Computed values

| crystal | symmetry | case | theory | remark | result |
|---|---|---|---|---|---|
| Zr<sub>2</sub>MoWSe<sub>8</sub> | Pm | 2:2 superlattice | HSE06+D3(BJ) | - | computed band gap 0.00 eV |
| FeCo<sub>2</sub>Ir<sub>2</sub>ZnGa<sub>2</sub> | P4/mmm | 2:2 superlattice | PBEsol | - | net moment 0.59 μB per atom |
| SrMgCu<sub>2</sub> | P4/mmm | - | PBEsol | - | volume 20.0 Å³ per atom |
| Ti<sub>3</sub>Nb<sub>3</sub>Si<sub>2</sub> | Pmm2 | 1:1 superlattice | r²SCAN | - | density 6.169 g/cm³; mean distance to the nearest neighbour 2.677 Å; lattice constant a 4.531 Å; lattice constant b 5.382 Å; lattice constant c 5.282 Å; mean distance from Ti to its 12 nearest neighbours 2.854 Å |
| Y3PAs2 | I4/mmm | - | HSE06 | - | density of states within about 0.4 eV of the Fermi level 0.066 states/eV per atom |
| Ta<sub>3</sub>Nb<sub>3</sub>GaPt | R-3 | 2:2 superlattice | vdW-DF-cx | - | density of states within about 0.4 eV of the Fermi level 1.116 states/eV per atom |
| TiCoGe | Pnma | - | PBEsol | - | density of states within about 0.4 eV of the Fermi level 0.767 states/eV per atom |
| RuPtCoNi<sub>2</sub>Al<sub>3</sub> | R3m | 1:1 superlattice | MACE-MPA-0 (machine-learned potential) | - | shear modulus (Hill average) 42.51 GPa; Young's modulus (Hill average) 118.4 GPa; elastic constant C11 296.2 GPa; elastic constant C12 149.0 GPa; elastic constant C13 114.4 GPa; elastic constant C33 310.9 GPa |
| anti-NiAs-type niobium nitride | - | - | rev-vdW-DF2 | - | density of states within about 0.4 eV of the Fermi level 0.216 states/eV per atom |
| SnGeTe<sub>2</sub> | - | two-dimensional crystal | SevenNet-0 (machine-learned potential) | doubtful: it includes the strain energy of another functional's geometry | energy of formation -0.15 eV per atom |
| SnGeO<sub>4</sub> | I-4m2 | 1:1 superlattice | MACE-MPA-0 (machine-learned potential) | - | volume 12.6 Å³ per atom |
| FePtNi | P-6m2 | - | EAM (force field) | - | elastic constant C44 23.83 GPa; highest zone-centre vibration of the computed cell 306.2 cm⁻¹; Poisson's ratio (Hill average) 0.382; longitudinal speed of sound in a polycrystal 4.474 km/s; transverse speed of sound in a polycrystal 1.952 km/s; elastic Debye temperature 288.9 K |
| VSnO<sub>4</sub> | P-42<sub>1</sub>m | 2:2 superlattice | MACE-MPA-0 (machine-learned potential) | - | bulk modulus 201 GPa |
| Ru<sub>2</sub>BiSb | Pmc2<sub>1</sub> | 1:1 superlattice | PBEsol | - | volume 19.1 Å³ per atom |
| Mo<sub>4</sub>Rh<sub>2</sub>CoNi | P2<sub>1</sub>/m | 2:2 superlattice | PBEsol | doubtful: the average over energy may be far from the value at the Fermi level itself, and can even change the other way | density of states within about 0.4 eV of the Fermi level 0.800 states/eV per atom |
| In<sub>2</sub>AlGaSe<sub>6</sub> | R3m | 1:1 superlattice | rev-vdW-DF2 | - | mean electron mass 0.10 electron masses |
| MgZnC | R-3m | 4 + 4 superlattice | SevenNet-l3i5 (machine-learned potential) | - | energy of formation 0.33 eV per atom |
| Ni<sub>4</sub>BC | P-6m2 | 1:1 superlattice | SevenNet-0 (machine-learned potential) | - | volume 9.4 Å³ per atom |
| Na<sub>2</sub>TiAlTe<sub>4</sub> | P-3m1 | 2:2 superlattice | r²SCAN | - | volume 26.9 Å³ per atom |
| CaMgPN<sub>3</sub> | Cm | 1:1 superlattice | r²SCAN | - | hole mass (harmonic mean over directions) 2.876 m_e; median energy of the optical transitions 8.777 eV |
| Y<sub>6</sub>HfTiO<sub>2</sub> | Pmma | 2:2 superlattice | BEEF-vdW | - | computed band gap 0.00 eV |
| NbMoW<sub>6</sub> | Pmmn | 2:2 superlattice | PBEsol | - | energy of formation -0.04 eV per atom |
| FeCoRuGe | R-3m | 2:2 superlattice | PBEsol | - | bulk modulus 225 GPa |
| BaMgSbH | P4/nmm | - | PET-OMat-S (machine-learned potential) | - | bulk modulus 29 GPa |